DFT results

When Sn-substituted AlP (F-43m, 1.56% Sn occupancy on the Al site, 3.8×10²⁰ cm⁻³) (periodic array of neutral dopants, at the undoped r2SCAN lattice) is calculated with DFT (r2SCAN) (remark: not checked against measurements), the average linear lattice strain if the cell were allowed to relax is 0.074 %, the relative change in lattice parameter per unit dopant concentration is 1.94 Å3 and the calculated Eg(strained) − Eg(unstrained) for the dopant-induced lattice strain alone is 0.004 eV.

We ran DFT (r2SCAN) on P-substituted ZnSe (F-43m, 1.56% P occupancy on the Se site, 3.4×10²⁰ cm⁻³) (periodic array of neutral dopants, at the undoped r2SCAN lattice) (remark: not checked against measurements) and found that its average linear lattice strain if the cell were allowed to relax is -0.070 %, its relative change in lattice parameter per unit dopant concentration is -2.04 Å3 and its calculated Eg(strained) − Eg(unstrained) for the dopant-induced lattice strain alone is 0.009 eV.

When cubic BN (F-43m) with C on 6.25% of the N sites (5.3×10²¹ cm⁻³) (periodic array of neutral dopants, at the undoped r2SCAN lattice) is calculated with DFT (r2SCAN) (remark: not checked against measurements), the average linear lattice strain if the cell were allowed to relax is 0.321 %, the relative change in lattice parameter per unit dopant concentration is 0.60 Å3 and the calculated Eg(strained) − Eg(unstrained) for the dopant-induced lattice strain alone is -0.013 eV.

We ran DFT (r2SCAN) on wurtzite CdSe (P6₃mc) in which 2.78% of the Cd sites hold In, a dopant density of 4.9×10²⁰ cm⁻³ (periodic array of neutral dopants, at the undoped r2SCAN+rVV10 lattice) (remark: not checked against measurements) and found that its average linear lattice strain if the cell were allowed to relax is 0.174 %, its stress-free strain along c is 0.255 %, its lattice strain perpendicular to the c axis upon cell relaxation is 0.134 %, its relative change in lattice parameter per unit dopant concentration is 3.57 Å3 and its calculated Eg(strained) − Eg(unstrained) for the dopant-induced lattice strain alone is -0.015 eV.

We ran DFT (r2SCAN) on cubic BN (F-43m) with S on 1.56% of the N sites (1.3×10²¹ cm⁻³) (periodic array of neutral dopants, at the undoped r2SCAN lattice) (remark: not checked against measurements) and found that its average linear lattice strain if the cell were allowed to relax is 0.438 %, its relative change in lattice parameter per unit dopant concentration is 3.30 Å3 and its calculated Eg(strained) − Eg(unstrained) for the dopant-induced lattice strain alone is -0.017 eV.

We ran DFT (r2SCAN) on N-doped InP (F-43m, 6.25% of P sites substituted, 1.2×10²¹ cm⁻³) (periodic array of neutral dopants, at the undoped r2SCAN+rVV10 lattice) (remark: not checked against measurements) and found that its average linear lattice strain if the cell were allowed to relax is -0.970 %, its relative change in lattice parameter per unit dopant concentration is -7.91 Å3 and its calculated Eg(strained) − Eg(unstrained) for the dopant-induced lattice strain alone is 0.170 eV.

We ran r2SCAN+rVV10 on 2H-WSe₂:Br (P63/mmc, [Br] = 3.2×10²⁰ cm⁻³, 1% of Se sites) (bulk layered crystal, periodic array of neutral dopants, at the undoped r2SCAN+rVV10 lattice) (remark: not checked against measurements) and found that its average linear lattice strain if the cell were allowed to relax is -0.044 %, its stress-free strain along c is -0.048 %, its lattice strain perpendicular to the c axis upon cell relaxation is -0.043 %, its relative change in lattice parameter per unit dopant concentration is -1.37 Å3 and its calculated Eg(strained) − Eg(unstrained) for the dopant-induced lattice strain alone is -0.002 eV.

When InGaZnO4 (R3m) with Zr on 4% of the In sites (4.9×10²⁰ cm⁻³) (crystal with Ga and Zn in separate layers, periodic array of neutral dopants, at the undoped r2SCAN lattice) is calculated with DFT (r2SCAN) (remark: not checked against measurements), the average linear lattice strain if the cell were allowed to relax is 0.073 %, the stress-free strain along c is -0.001 %, the lattice strain perpendicular to the c axis upon cell relaxation is 0.110 %, the relative change in lattice parameter per unit dopant concentration is 1.48 Å3 and the calculated Eg(strained) − Eg(unstrained) for the dopant-induced lattice strain alone is -0.007 eV.

When c-SrTiO₃:Nb (Pm-3m) with Nb_Ti on 6.25% of Ti sites, 1.0×10²¹ cm⁻³ (periodic array of neutral dopants, at the undoped r2SCAN lattice) is calculated with DFT (r2SCAN) (remark: not checked against measurements; forms that distort the whole host were lower), the average linear lattice strain if the cell were allowed to relax is 0.221 %, the relative change in lattice parameter per unit dopant concentration is 2.10 Å3 and the calculated Eg(strained) − Eg(unstrained) for the dopant-induced lattice strain alone is -0.015 eV.

We ran DFT (r2SCAN) on ZnSe (F-43m) with P on 6.25% of the Se sites (1.4×10²¹ cm⁻³) (periodic array of neutral dopants, at the undoped r2SCAN lattice) (remark: not checked against measurements) and found that its average linear lattice strain if the cell were allowed to relax is -0.293 %, its relative change in lattice parameter per unit dopant concentration is -2.13 Å3 and its calculated Eg(strained) − Eg(unstrained) for the dopant-induced lattice strain alone is 0.038 eV.